Calculated properties

tetragonal CClN (I4mm), at 1.5 GPa by HSE06+D3 → calculated bandgap 6.63 eV
monoclinic AuAg2RbSe2 (C2/m) by HSE → electron effective mass 0.38 m_0